Computed values

We ran rev-vdW-DF2 on a parallel bilayer of CdI2-type ZnBr2 on GaSe midway between AbbA BcA and AbbA CaB stacking (stacking order: bottom → top, anions: uppercase, in-plane lattices: strained to match) (remark: not checked against measurements; sensitive to the choice of valence shells) and found that its interlayer sliding energy relative to the AbbA BcA registry is 12.64 meV per unit cell and its vertical distance between the nearest atomic planes of adjacent layers is 3.361 angstrom.